According to DFT (r2SCAN), In5TiSc4 (110) in P4/mmm, tetragonal (d_slab = 6.6 Å) has a computed bandgap energy of 0.00 eV.

According to DFT (LDA), Y5Cd in P4/mmm has a computed bandgap energy of 0.00 eV.

According to DFT (LDA), Ru2Al3 in I4/mmm has a computed bandgap energy of 0.00 eV.

At the hybrid DFT (HSE06) level, the (10-10) surface of FeCoSi in P-62m (15.2 Å film) shows a computed bandgap energy of 0.00 eV.